- Ca2LaYGa4Ge4 [C2/m]: HISS V/N 23 Å^3/atom
- InGaSeTe [P3m1]: PET-MAD-S 1.6+D3(BJ) (machine-learned potential) V/N 29 Å^3/atom
- Si3GeO8 [P21212]: PET-OMat-S (machine-learned potential) V/N 15 Å^3/atom
- Pd2SeS [P42]: r2SCAN meta-GGA V/N 19 Å^3/atom